DFT results

Within r2SCAN, Cr$_2$Ru$_5$Ir (Amm2) is found to have an elastic constant (C11) of 480 GPa, an elastic constant (C12) of 134 GPa, an elastic constant (C13) of 125 GPa, an elastic constant (C22) of 502 GPa, an elastic constant (C23) of 164 GPa and an elastic constant (C33) of 496 GPa. Mn$_3$Pt$_4$Cu (Pmmm) was studied in r2SCAN, where its elastic constant (C11) equals 259 GPa, its elastic constant (C12) equals 157 GPa, its elastic constant (C13) equals 157 GPa, its elastic constant (C22) equals 271 GPa, its elastic constant (C23) equals 134 GPa and its elastic constant (C33) equals 267 GPa. Within r2SCAN+rVV10, La5Sb4As (I4/mmm) is found to have an elastic constant (C11) of 103 GPa, an elastic constant (C12) of 56.7 GPa, an elastic constant (C13) of 17.3 GPa, an elastic constant (C33) of 145 GPa, an elastic constant (C44) of 23.1 GPa and an elastic constant (C66) of 63.3 GPa. Within r2SCAN, Ba6Co25S27 (P-1) is found to have an elastic constant (C24) of -0.5 GPa, an elastic constant (C25) of 0.0 GPa, an elastic constant (C26) of -2.7 GPa, an elastic constant (C34) of -0.5 GPa, an elastic constant (C35) of -2.1 GPa and an elastic constant (C36) of -0.3 GPa. Y$_6$Ag$_2$N (P2$_1$/c) was studied in r2SCAN, where its elastic constant (C46) equals 0.6 GPa. Sc$_2$MgN (P6$_3$/mmc) was studied in r2SCAN, where its elastic constant (C11) equals 192 GPa, its elastic constant (C12) equals 49.9 GPa, its elastic constant (C13) equals 20.2 GPa, its elastic constant (C33) equals 158 GPa and its elastic constant (C44) equals 14.6 GPa. Within r2SCAN, Ti2Ru3Sn (P4/mmm) is found to have an elastic constant (C11) of 391 GPa, an elastic constant (C12) of 139 GPa, an elastic constant (C13) of 133 GPa, an elastic constant (C33) of 414 GPa, an elastic constant (C44) of 100 GPa and an elastic constant (C66) of 106 GPa. Within r2SCAN, Ba2Zr6O13 (C2/m) is found to have an elastic constant (C11) of 144 GPa, an elastic constant (C12) of 75.9 GPa, an elastic constant (C13) of 89.3 GPa, an elastic constant (C22) of 274 GPa, an elastic constant (C23) of 72.3 GPa and an elastic constant (C33) of 219 GPa. CoTeSe2 (P21/m) was studied in r2SCAN+rVV10, where its elastic constant (C46) equals -5.9 GPa. Sc$_6$Ge$_2$SbSe$_3$ (C2/m) was studied in r2SCAN, where its elastic constant (C44) equals 68.4 GPa, its elastic constant (C55) equals 45.6 GPa, its elastic constant (C66) equals 43.9 GPa, its elastic constant (C15) equals 9.9 GPa, its elastic constant (C25) equals -5.1 GPa and its elastic constant (C35) equals -5.7 GPa. Ba$_2$Cu$_2$RhF$_{12}$ (P$\bar{1}$) was studied in r2SCAN, where its elastic constant (C45) equals -3.1 GPa, its elastic constant (C46) equals -0.3 GPa and its elastic constant (C56) equals 3.6 GPa. Within r2SCAN+rVV10, Cs$_4$Th$_2$(P$_2$S$_6$)$_3$ (P$\bar{1}$) is found to have an elastic constant (C44) of 13.3 GPa, an elastic constant (C55) of 8.1 GPa, an elastic constant (C66) of 11.1 GPa, an elastic constant (C14) of 0.6 GPa, an elastic constant (C15) of -1.0 GPa and an elastic constant (C16) of -1.4 GPa.